First-principles data

C15 PrPt2 by DFT-r2SCAN => plasma energy 3.35 eV, root-mean-square Fermi velocity 5.69 ×10⁵ m/s, resistivity–mean free path product (ρλ) 25.4 ×10⁻¹⁶ Ω m²
monoclinic UO2(HSO4)2 (P2_1/c, monoclinic) by DFT-r2SCAN => electron effective mass for density of states calculations 34 m₀, effective conduction band density of states (300 K) 5e+21 cm⁻³, E_CB2 − E_CB1 0.00 eV, hole effective mass 21 m₀, hole DOS mass mdh 15 m₀, hole effective density of states (Nv) at 300 K 1.5e+21 cm⁻³
monoclinic Ba2Sn2S5 (C2/m, monoclinic) by r2SCAN+rVV10 => bandgap calculated with spin–orbit coupling (SOC) 0.05 eV
SrRhZn (P4/nmm) by DFT-r2SCAN => Vzz(Zn) 5.08 ×10²¹ V/m², EFG asymmetry parameter η at the Zn site 0.00, Zn NQCC (absolute value) 15.0 MHz, maximum zinc nuclear quadrupole resonance (NQR) frequency 4.49 MHz
NbRh3Ga2 (P4/mmm) by DFT-r2SCAN => Im ε_inter at ħω = 3 eV 17, Im ε_inter at ħω = 5 eV 9.7
cubic ScHfIrZn (F-43m, cubic) by DFT-r2SCAN => Fermi-level density of states g(EF) in the presence of SOC 0.39 per eV per atom, atomization energy per atom with SOC 5.18 eV atom⁻¹
tetragonal MnRhCuAu (I-4m2, tetragonal) by DFT-r2SCAN => n(Mn 3d) per atom summed over filled states 5.5, Mn 3d-band center vs. EF (occupied states) -2.90 eV, n(Rh 4d) per atom summed over filled states 8.6, Rh 4d-band center vs. EF (occupied states) -1.95 eV, n(Cu 3d) per atom summed over filled states 9.8, Cu 3d-band center vs. EF (occupied states) -2.44 eV
cubic V6NiGe (Pm-3, cubic) by DFT-r2SCAN => mean Bader basin volume V_Bader of V 11.6 Å3, mean Bader basin volume V_Bader of Ni 15.8 Å3, mean Bader basin volume V_Bader of Ge 18.1 Å3